First-principles data

1. MnF3 (C2/c): r2SCAN+U m_e* (6° from a*) 0.85 m₀, electron effective mass along a direction 6° from [001] 2.9 m₀, effective electron mass in the b direction 4.3 m₀
2. Rb2TeS2 (Cmc21): r2SCAN+rVV10 a-axis electron effective mass 0.33 m₀, c-axis electron effective mass 0.54 m₀, effective electron mass in the b direction 41 m₀
3. La3MnAlSe7 (P63): r2SCAN+rVV10 m_e* (∥ ab) 15 m₀, c-axis electron effective mass 2.3 m₀
4. Ba3Fe2TiO9 (P-3m1): r2SCAN+U m_e* (∥ ab) 4.2 m₀, c-axis electron effective mass 20 m₀
5. K2CaSnSe4 (I-42m): r2SCAN+rVV10 m_e* (∥ ab) 0.46 m₀, c-axis electron effective mass 0.35 m₀
6. Tl2BiGaO4 (Pmn21): r2SCAN+rVV10 a-axis electron effective mass 0.32 m₀, c-axis electron effective mass 0.85 m₀, effective electron mass in the b direction 2.0 m₀
7. SrGe2O5 (P-1): DFT (r2SCAN) m_e* at 23° from b 0.34 m₀, electron effective mass in a direction tilted 15 degrees from the perpendicular to the ab plane 0.34 m₀, m_e* (23° from a*) 0.39 m₀
8. K2V3Br8 (C2/m): r2SCAN+U+rVV10 effective electron mass in the b direction 1.6 m₀, electron effective mass in a direction tilted 9 degrees from the perpendicular to the ab plane 10 m₀, effective electron mass at 9° to the a direction 20 m₀
9. Cd4GeS6 (Cc): DFT (r2SCAN) electron effective mass along an axis tilted 9 degrees from [10−1] 0.22 m₀, effective electron mass m*_e (⊥ to that direction) 0.24 m₀
10. Bi2Ti2O7 (C2/m): DFT (r2SCAN) effective electron mass in the b direction 0.69 m₀, m_e* (17° from a*) 1.5 m₀, electron effective mass along a direction 17° from [001] 2.2 m₀
11. MnAs2Se4 (C2/m): r2SCAN+rVV10 effective electron mass in the b direction 0.14 m₀, electron effective mass along an axis tilted 3 degrees from [10−1] 0.53 m₀, electron effective mass along an axis tilted 5 degrees from [101] 2.9 m₀
12. K2Te2O5 (P21/c): DFT (r2SCAN) electron effective mass along a direction 6° from [001] 0.83 m₀, effective electron mass in the b direction 1.5 m₀, m_e* (6° from a*) 4.2 m₀
13. TiHSeCl (R3m): r2SCAN+rVV10 m_e* (∥ ab) 1.9 m₀, c-axis electron effective mass 1.2 m₀
14. Na3Ca3InP4 (P63mc): DFT (r2SCAN) m_e* (∥ ab) 0.40 m₀, c-axis electron effective mass 0.49 m₀
15. TlScP2Se7 (C2): r2SCAN+rVV10 effective mass of electrons normal to the (100) plane 0.32 m₀, effective electron mass in the b direction 0.47 m₀, c-axis electron effective mass 3.6 m₀
16. SrCd2MnF8 (I-4): r2SCAN+U m_e* (∥ ab) 0.50 m₀, c-axis electron effective mass 0.48 m₀